Computed values

compound  system  functional  remark  calculated electronic gap of the starting thin slab model, counting surface states [eV]  calculated thin-slab E_gap incl. surface states after reaction and desorption of any volatile product [eV]
(0001) face of beta-Si3N4 bearing 6.0 fluorine atoms and 6.0 NH groups per square nanometer  etch step (*N)SiF3 + HF(g) → *NH + SiF4(g) (HF breaking the last Si-N back bond; once the site has reacted with 2 HF), supercell cross-section 1.50 nm²  r²SCAN+rVV10  one edge is a state of the slab's back  4.62  4.61
(101) face of low cristobalite (SiO2) bearing 4.9 Cl atoms per nm²  etch step (*O)SiCl3 + HCl(g) + H2O(g) → *OH + H2O(g) + SiCl4(g) (HCl breaking the last Si-O back bond, with H2O as the proton's relay; once the site has reacted with 2 HCl), supercell cross-section 1.63 nm²  r²SCAN+rVV10  -  6.57  6.77